DFT results

r²SCAN gives ZnMn3O4 in I-42m an energy gain of noncollinear order over the lowest collinear state of 18.0 meV per magnetic atom, a frozen-geometry noncollinear (NCL) energy gain of 23.9 meV per magnetic atom, an energy lowering from the most stable planar or collinear to a non-coplanar spin structure of 0.0 meV per magnetic atom, a stabilization energy of the most stable spin configuration found, collinear or not, relative to the trial's own configuration of 18.0 meV per magnetic atom, a relative spin angle θ for the closest neighbors that are not collinear of 120 deg and a net magnetisation per magnetic atom with non-collinear spins allowed of 0.00 Bohr magnetons.